formula; system; method; remark; reaction energy with each species adsorbed separately [eV]
reaction cyclo[C(CHC)CHCHCHCH]* → CHCHCHC(CH)CHC* on Rh(111) precovered with 4.0 CO per nm²; A = 1.01 nm²; optB88-vdW//rev-vdW-DF2; not checked against measurements; 0.74